[DFT (PBE)] Cd4CaBaSb4 [No. 10]: bulk modulus K = 37 GPa
[SevenNet-l3i5 (machine-learned potential)] W2TaN3 [No. 164]: bulk modulus K = 247 GPa
[DFT (PBEsol)] ZnCd2MgO4 [No. 160]: bulk modulus K = 113 GPa
[SevenNet-0 (machine-learned potential)] CuAuNa4P2 [No. 12]: bulk modulus K = 37 GPa
[PET-OMAD-S (machine-learned potential)] Ti2TaNbN4 [R3m]: bulk modulus K = 284 GPa
[PET-MAD-S 1.6 (machine-learned potential)] ZnSn2Te3 [No. 164]: bulk modulus K = 43 GPa
[PET-OMAD-S (machine-learned potential)] AlPtLa2Ge2 [No. 44]: bulk modulus K = 80 GPa
[MACE-MPA-0 (machine-learned potential)] Pb2GeSn [No. 115]: bulk modulus K = 29 GPa
[PET-OMat-S (machine-learned potential)] ZnSe [No. 186], cell parameters taken from ZnS: bulk modulus K = 110 GPa; vs experimental value: unstrained ZnSe (F-43m): bulk modulus = 64.57 GPa
[PET-OMat-S (machine-learned potential)] AlIn2SbAs2 [No. 44]: bulk modulus K = 49 GPa
[PET-OMat-S (machine-learned potential)] ZnY [No. 221], cell parameters taken from YCu: bulk modulus K = 81 GPa; vs experimental value: unstrained ZnY (Pm-3m): bulk modulus = 62 GPa
[RPBE] Zn2Hg2S3Se [No. 156]: bulk modulus K = 50 GPa
[GFN1-xTB (tight binding)] B2NP [No. 187] (remark: doubtful: it relaxed to a cell whose proportions differ from the given one's by over 8%): bulk modulus K = 108 GPa
[DFT (LDA)] CdCl2 [No. 58], cell parameters taken from CaCl2: bulk modulus K = 24 GPa
[SevenNet-l3i5+D3(BJ) (machine-learned potential)] Al3InO6 [No. 8]: bulk modulus K = 164 GPa
[SevenNet-0 (machine-learned potential)] ZnZr4GeC2 [No. 187]: bulk modulus K = 117 GPa
[DFT (r2SCAN)] ZrN [No. 225], cell parameters taken from TiN: bulk modulus K = 650 GPa; vs experimental value: unstrained ZrN (cubic rocksalt, Fm-3m): bulk modulus = 249 GPa
[PET-OMAD-S (machine-learned potential)] Zn3PbSSe2Te [Pm]: bulk modulus K = 40 GPa
[DFT (PBE)] 3C-AlN: bulk modulus K = 193 GPa; vs experimental value: AlN (wurtzite, P63mc): bulk modulus = 220 GPa
[DFT (PBE)] NbGeO4 [No. 65]: bulk modulus K = 208 GPa
[MACE-MPA-0+D3(BJ) (machine-learned potential)] HgLi2SiTe4 [No. 121]: bulk modulus K = 30 GPa
[DFT (PBE)] Ga2NP [P-4m2]: bulk modulus K = 106 GPa
[SevenNet-l3i5+D3(BJ) (machine-learned potential)] SnSiO4 [C2221]: bulk modulus K = 15 GPa
[DFT (PBE)] ZnHgSiTe4 [No. 82]: bulk modulus K = 25 GPa